DFT results

otherwise bare Si(001)-2×1 with a single-atomic-layer Ge termination, reaction SiHCl2* → SiHCl* + Cl* (decomposition of an adsorbed fragment; the group's Cl moves to a surface Ge atom that is three or more bonds from its site, and its Si atom bonds to a surface Ge atom that is two bonds from its site) at the two atoms of one dimer (Ge-SiHCl2 and Ge-H), slab model with a 2.36 nm² lateral cell; transition-state theory on RPBE//r2SCAN+rVV10 (remark: r2SCAN+rVV10 missed its lab check on barriers; a state with two lone dangling bonds may have a lower, spin-polarized form); log10(k/s⁻¹) at 400 °C 4.2; log10(k/s⁻¹) at 600 °C 6.0; log10(k/s⁻¹) at 800 °C 7.2; log10(k/s⁻¹) at 1000 °C 8.0
amorphous SiO2 surface bearing 4.1 OH per square nanometre, etch step (*O)3Si(OH) + HF(g) + H2O(g) → (*O)2SiF(OH) + *OH + H2O(g) (HF breaking the Si-O back bond, with H2O as the proton's relay), Si site with initial Si–O bond lengths of 1.59, 1.61, 1.64 and 1.65 Å, cell area 1.45 nm²; transition-state theory on HSE06-D3(BJ)//r2SCAN+rVV10 (remark: r2SCAN+rVV10 missed its lab check on barriers; one patch of a glass that a learned potential made; one site of one small amorphous model; the surface is metastable, as it has a lower form); log10(k/s⁻¹) from the adsorbed state at 25 °C -7.6; log10(k/s⁻¹) from the adsorbed state at 250 °C 0.4; log10(k/s⁻¹) from the adsorbed state at 600 °C 4.7
hydrogen-passivated (2×1) reconstruction of the silicon (001) surface, outside the reaction site, reaction SiH4(g) → SiH3* + H* (dissociative adsorption) at neighbouring atoms of two dimers in one row (bare Si and bare Si), slab model with a 2.36 nm² lateral cell; transition-state theory on HSE06-D3(BJ)//r2SCAN+rVV10 (remark: r2SCAN+rVV10 missed its lab check on barriers; the saddle may be that of another motion); log10(k/s⁻¹) from the adsorbed state at 800 °C 10.8; log10(k/s⁻¹) from the adsorbed state at 1000 °C 10.9